{"compound": "In4As3P", "space_group": "Cm", "method": "HSE", "energy of mixing ΔE_mix (reference states: InP and InAs, both in space group P63mc) [meV atom⁻¹]": 4.839}